Formula; Space group; Case; Method; Remark; Result
Sn-for-W substitution in amorphous W₂N; -; site-averaged; DFT (r2SCAN); "not checked against measurements; a learned potential made the glass; sites were chosen for an easy hop of the host's atom"; binding energy to a neighboring W vacancy (positive = attractive) 0.53 eV
SiCl(CH₃)₃(ads) on Ru(0001); -; -; detailed balance with unit sticking on rev-vdW-DF2; this method missed its lab check on binding energies; "log10(kd/s⁻¹) for desorption at 200 °C 9.0; log10(kd/s⁻¹) for desorption at 300 °C 10.1; log10(kd/s⁻¹) for desorption at 400 °C 10.9"
Pt_5 cluster on uncovered β-Mo₂N(001); -; putative global minimum, unreacted with the surface; DFT (PBEsol); "the same calculation in r2SCAN+rVV10 missed its lab check; rests on an intact structure that is metastable against reacting with the surface"; dissociation energy into adsorbed 3-atom and 2-atom clusters 2.21 eV
amorphous InGaZnO4 of low density (5.24 g/cm³); -; "Zn atom (bonded to 4 O; 3.43 Å from the defect) at an O vacancy holding two H (charge 0; as two H on metals; the missing O was bonded to 2 Ga and 1 Zn; nearest metals Ga at 1.7 Å, Ga at 1.9 Å, Zn at 3.4 Å, In at 3.9 Å and Ga at 4.1 Å)"; DFT (r2SCAN); "such values missed their lab check; a learned potential made the glass"; "zinc-67 quadrupolar coupling C_Q 28.3 MHz; η (EFG) 0.58"
gas-phase ion-pair formation e⁻ + SnCl3(OEt) → SnCl3⁻ + OEt⁺ (rearranged) + e⁻; -; -; PBE0-D3(BJ)//ωB97X-D3(BJ); not checked against measurements; thermochemical threshold Eth(0 K) 5.25 eV
Ru_i in amorphous Ru₇₂B₂₈; -; relaxed from the largest voids, site-averaged; PBEsol on r²SCAN geometries; "not checked against measurements; a learned potential made the glass"; E_sol (ref. bulk Ru) 0.78 eV
clean (2 × 1) Si(001) surface; -; "band of the Ge-Si stretch of SiH bonded to two Cl and Ge (mixed with the skeletal bend at SiH bonded to two Cl and Ge; one mode per cell) at the reacting site after the step SiH2Cl2(g) → SiHCl2* + H* (at the two atoms of one dimer (bare Ge and bare Ge)), slab model with a cell area of 2.4 nm²"; DFT (PBEsol); "not checked against measurements; the product may have lower forms"; IR intensity per cell with the field normal to the surface 0.1 km/mol
an adlayer of atomic O on Si/Ti-terminated C54-TiSi2(131) (axes a < b < c); -; 1.11 nm² cell; harmonic free energies on rev-vdW-DF2; "not checked against measurements; rough, and ignores reactions; a lower bound, as no denser layer was counted"; "equilibrium coverage at 200 °C and 10 Pa O₂ 16.3 per nm²; equilibrium coverage at 300 °C and 10 Pa O₂ 16.3 per nm²; equilibrium coverage at 400 °C and 10 Pa O₂ 16.3 per nm²"
a-Al₂O₃ with OH coverage of 7.2 nm⁻²; -; Si atom (bonded to O and 3 C) of intact adsorbed SiMe3(OEt), θ = 0.90 nm⁻²; PBEsol ΔSCF on r²SCAN+rVV10 geometries; "its lab check passed, but had no case like this; one small patch, and a learned potential made the glass; the surface is metastable, as it has a lower form"; Si 2p3/2 BE (vs. E_vac of the adsorbate-free surface, one-point calibration to experiment) 106.66 eV
α-cristobalite SiO₂ (101) with a trimethylsiloxy grafting density of 2.4 nm⁻² and a surface OH density of 2.4 nm⁻²; -; "C atom (in C4H12N2Sn, which has no bond to the surface; bonded to 3 H and N; one of 4 alike) of reacted Sn(NMe2)4 (split into C4H12N2Sn (with no bond to the surface), C2H6N (on Si) and C3H9N (with CH3 from the slab, with no bond to the surface)), θ = 0.61 nm⁻²"; r²SCAN ΔSCF on r²SCAN+rVV10 geometries; "its lab check passed, but had no case like this; one of several forms of this termination; other products may be lower"; C 1s BE (vs. E_vac of the adsorbate-free surface, one-point calibration to experiment) 289.89 eV
monoclinic hafnium(IV) oxide; -; indium-for-hafnium substitution, spin magnetic moments of 1 and 0 μB in charge states 0 and -1, respectively; DFT (r2SCAN); "the same atoms are lower as another defect; depends on the cell's size; from an extrapolated curve; such values missed their lab check"; "relaxation energy in charge state 0, from the equilibrium geometry of charge state -1 0.31 eV; Huang–Rhys factor S for relaxation in charge state 0 from the geometry of charge state -1 4.6"
amorphous HfO₂ film on amorphous InGa₃Zn₂O₈; -; "Zn atom (bonded to 4 O at 1.93 to 2.07 Å; 6.7 Å into the amorphous InGa3Zn2O8 from the interface) in a stack"; PBEsol ΔSCF on HSE06 geometries; "atoms' shifts narrowly missed their lab check; one small model of the interface"; "Zn 2p binding energy shift relative to the average inside the amorphous InGa₃Zn₂O₈ 0.02 eV; initial-state component of the zinc 2p chemical shift from the mean peak position inside the amorphous InGa₃Zn₂O₈ -0.04 eV; screening contribution to the Zn 2p binding energy shift relative to the average in the amorphous InGa₃Zn₂O₈ interior 0.06 eV"
clean (010) face of orthorhombic NiSi (Pnma, shortest axis b); -; "C atom (in C4H10AlO; bonded to 3 H and C; one of 2 alike) of reacted AlMe2(OiPr) (split into C4H10AlO (on Ni and Si) and CH3 (on Si)), θ = 0.44 nm⁻²"; r²SCAN ΔSCF on r²SCAN+rVV10 geometries; "its lab check passed, but had no case like this; the thin slab distorts; the surface is metastable, as it has a lower form; other products may be lower"; carbon 1s electron binding energy below the Fermi level after calibration against a single experimental peak 284.98 eV
gas-phase dissociation Ir(Me-amd)(CO)⁺ → Ir(CO) + Me-amd⁺ (rearranged); -; Me-amd: N,N'-dimethylacetamidinato; ωB97M-V//ωB97X-D3(BJ); not checked against measurements; ΔE of dissociation at 0 K 4.91 eV
porous carbon-doped oxide (SiCOH) with a methyl-to-silicon ratio of 2:3 (Si₂₇C₁₈O₄₅H₅₄ supercell); -; reaction Si-O + H2 → Si-H + H-O of one molecule with one Si-O bond, at one 1.64 Å bond picked for a low transition state and for a low product, with the attacked Si bonded to 3 O and 1 C, and the leaving O to 2 Si at an angle of 128° to the bond, at the transition state; r²SCAN+rVV10; the glass is a bond-switching model; "Bader charge on the attacked Si atom 3.07 e; Bader charge on the leaving O atom -1.56 e; Bader charge q of the attacking H from the incoming molecule -0.61 e; atoms-in-molecules (AIM) net charge of the transferred hydrogen 0.60 e"
Ru_i in amorphous Zr₂Al₂O₇; -; charge 0 e, most stable site in each amorphous cell, cell-averaged; r²SCAN+rVV10 on r²SCAN geometries; "not checked against measurements; a learned potential made the glass"; "E_sol (ref. bulk Ru) 3.13 eV; insertion energy relative to an isolated Ru atom -3.54 eV"
gas-phase reaction Hf(NMe2)3(OiPr) → Hf(NMe2)3(OH) + propene; -; -; PBE0-D3(BJ); not checked against measurements; "enthalpy change of the reaction at 298 K 79.0 kJ mol⁻¹; ΔrS(298 K, 1 bar) 188 J/(mol K)"
oxygen vacancy in TaN(001)/a-Al₂O₃/TaN(001) stack (+4.8 O/nm²); -; interface #1, 2.0 Å from the electrode's outermost atomic layer, first shell of 2 Al and 1 Ta, 8.0×10¹³/cm²; LAK; "one site in one model; includes another atom's leaving its site; includes a wider rearrangement of the stack; not checked against measurements"; "formation energy at the Fermi energy of the electrode, using the O₂ molecule as the chemical potential reference 5.32 eV; gettering energy of this site's O into interior interstitial sites of the electrode (negative = favorable) 3.86 eV; energy cost of taking O from this site to the nearer interface (negative = energy gain) 2.36 eV"
gallium mononitride; -; palladium-for-gallium substitution, spin magnetic moments of 3 and 2 μB in charge states 0 and -1, respectively; DFT (r2SCAN); such energies were too low in their lab check; "vertical emission energy for radiative capture of an electron by the defect in charge state 0 0.26 eV; vertical excitation energy from the defect level to the CBM, initial charge state -1 1.14 eV; photon energy of vertical emission on hole capture at charge -1, if radiative 1.23 eV; vertical hole photoionization energy of the defect in charge state 0 2.10 eV"
gas-phase reaction InH3 + NH3 → InH2(NH2) + H2; -; -; ωB97M-V//PBE0-D3(BJ); "not checked against measurements; the barrier from the reactants' complex may be much higher"; "single-step enthalpy barrier at 298 K from separated reactants 76.0 kJ mol⁻¹; ΔG^‡ at 298 K, 1 bar for one step, referenced to isolated reactants 115 kJ mol⁻¹; ΔG^‡ at 500 K, 1 bar for one step, referenced to isolated reactants 141 kJ mol⁻¹; ΔG^‡ at 700 K, 1 bar for one step, referenced to isolated reactants 167 kJ mol⁻¹"
β-Si3N4(0001) with 6.0 NH2 and 6.0 NH per nm²; -; "Al atom (in AlClH2N; bonded to N and Cl, and to 3 N of the surface) of the adsorbed product of the step N-AlMeCl* + NH3 → N-AlCl(NH2)* + CH4 (earlier: AlMe2Cl monomer binds at N-H and loses Me as CH4), coverage 0.67 per nm²"; r²SCAN ΔSCF on r²SCAN+rVV10 geometries; "not checked against measurements; the product may have lower forms"; "Al 2p3/2 photoelectron binding-energy shift ΔEb, taking Al bonded to 2 C and Cl in gaseous AlCl(CH3)2 as zero -2.85 eV; initial-state part of the Al 2p3/2 shift (relative to Al bonded to 2 C and Cl in gaseous AlMe2Cl) -1.44 eV; final-state (screening) part of the Al 2p3/2 shift (relative to Al bonded to 2 C and Cl in gaseous AlMe2Cl) -1.41 eV"
CNC(CH₃)NC(a) → CNC(CH₂)NC(a) + H(a) on the Rh(111) facet; -; -; optB88-vdW//rev-vdW-DF2; not checked against measurements; reaction energy with each species adsorbed separately 0.79 eV
TiO₂ in the rutile structure with Al on 1 of the Ti sites and H on 1 of the interstitial sites in 8 formula units; -; most stable ordering in the search, (110) layer under -2% equibiaxial strain, P1 phase, a ≤ b along the ideal rutile axes, evaluated for one domain at constant strain and 0 K; DFT (LDA); "the same calculation in r2SCAN+rVV10 missed its lab check; the cell is polar, so this may be a frozen ferroelectric's response; undoped rutile TiO2 comes out much too soft"; "⟨εs⟩ 56.3; static out-of-plane permittivity 69.5; static κ along the a axis 49.3; static permittivity in the b direction 63.2; c-axis static κ 56.3"
SiFI* → SiI* + F* step on ruthenium/silicon-terminated CsCl-type RuSi(110); -; -; RPBE//rev-vdW-DF2; -; forward activation barrier from the adsorbed reactant 0.70 eV
bare copper(111); -; "(cyclopentadienyl)tris(dimethylamido)hafnium adsorbed on a full inhibitor layer of pyrrole (bound by pyrrole → C4H4N* + ½ H2; 4.0 per nm²), 1.48 nm² periodic slab model"; r²SCAN+rVV10; -; "minimum interatomic distance between H of the adsorbed molecule and N of the inhibitor layer 2.60 Å; z(Hf, precursor) − z(top heavy atom, undisturbed layer) 2.6 Å; net Bader charge of the adsorbed molecule 0.09 e"
CH₃N(CH₃)CH₂CHCH₂* → N(CH₃)₂* + CH₂CHCH₂* on Al-terminated θ-CuAl₂(001); -; -; harmonic transition-state theory on r²SCAN+rVV10//rev-vdW-DF2; the same calculation in rev-vdW-DF2 missed its lab check on barriers; "log10(kf/s⁻¹) at 200 °C 3.7; log10(kf/s⁻¹) at 300 °C 5.5; log10(kf/s⁻¹) at 400 °C 6.8; 300 °C reverse rate constant per site at unit coverages, log10(k/s⁻¹) -3.3; log10 of the fraction of gas-phase collisions with the surface that lead to reaction at 300 °C 0.0"
AlMe2(OiPr) adsorbed on bare NiAl(110); -; intact molecule, surface coverage 1.08 nm^-2; vdW-DF2; -; shortest interfacial O-Al bond, adsorbate O to substrate Al 1.88 Å
O-site N dopant in amorphous InGaZnO (In/Ga/Zn = 1/1/4); -; at the oxygen site with four zinc nearest neighbours at 1.94, 1.99, 2.01 and 2.02 Å prior to defect formation; HSE06 (relaxed in HSE06); "a learned potential made the glass; not checked against measurements, and a related check on crystals missed; one site in one model; may include the glass's own relaxation"; "(-/0) CTL below the CBM 0.74 eV; (-/0) CTL above the VBM 1.69 eV"
(111) superlattice composed of the perovskites SrTiO₃ and CaHfO₃; -; 1 and 1 cation planes in turn, stress-free, space group Pc, pseudocubic axes a ≤ b ≤ c; PBEsol on r²SCAN+rVV10 geometries; not checked against measurements; "mean Born dynamical charge of hafnium in the a direction 6.27 e; site-averaged b-axis Born effective charge of hafnium 6.25 e; average Born effective charge of Hf along the c axis 6.25 e; mean Born dynamical charge of titanium in the a direction 6.33 e; site-averaged b-axis Born effective charge of titanium 6.30 e; average Born effective charge of Ti along the c axis 6.30 e"
Si-O bond breaking by H2O, with assistance from H₃PO₄, in the water-solvated Si(OSiH₃)₃-OSiH₃ cluster model of SiO₂; -; 3 additional explicit water molecules, 1 M etchant, direct pathway without adduct formation; PBE0-D3(BJ)/SMD//B3LYP-D4; this method missed its lab check; "largest free energy barrier at 25 °C measured from the reactants or any preceding minimum 90.5 kJ mol⁻¹; common logarithm of the transition-state theory (TST) rate per bond per second in 1 molar etchant at 25 °C -3.1"
β-gallium sesquioxide; C2/m, No. 12; nitrogen-for-oxygen substitution paired with a nitrogen-for-oxygen substitution, lowest-energy configuration for each charge state; DD-r²SCAN; "its two charges lie on unlike sites or axes; not checked against measurements"; "(0/2+) CTL above the VBM 2.50 eV; dε(+2/0)/dP, referenced to the VBM -9 meV/GPa; rate of change with pressure of EC − ET for the (+2/0) level 54 meV/GPa"
O-site F dopant in amorphous InGaZnO (In/Ga/Zn = 2/1/1); -; O site originally coordinated by two Zn at 1.99 and 2.02 Å and two In at 2.15 and 2.17 Å; hybrid DFT (HSE06); "a learned potential made the glass; not checked against measurements; one site in one model"; "O-vacancy filling reaction energy vs. ½F₂ (q_empty = 0, q_filled = +1, EF at CBM, favorable below zero) -4.68 eV; O-vacancy filling reaction energy vs. ½F₂ (q_empty = +2, q_filled = +1, EF at CBM, favorable below zero) -5.27 eV"